First-principles data

Within GGA-PBE, Pt substituting for Ni in Co2NiSi6 (C2/m) (1 in 4) is found to have an a of 5.396 angstrom, a b of 5.392 angstrom, a lattice parameter c of 8.583 angstrom, a mean dopant–neighbour distance over the 8 closest atoms of 2.469 angstrom and a volumetric strain based on volume per atom of 1.840 %.

Na2CdSnSe4 (C2/m) was studied in GGA-PBEsol, where its G_VRH equals 22.43 GPa and its modulus of elasticity (Hill average) equals 56.67 GPa.

Pb incorporated on the Ga sublattice (Pb_Ga) (next to 3 As and 1 Sb) in As2Ga3Sb (P3m1, #156) (16.7% Pb) was studied in GGA-PBE, where its calculated HOMO-LUMO energy gap ΔE_HL equals 0.000 eV.

the Ge2PdPt(010) surface (Pmc21, #26) (6.2 Å film) was studied in GGA-PBEsol, where its density of electronic states g(E) within roughly 0.2 eV on either side of the Fermi level equals 0.486 states/eV per atom.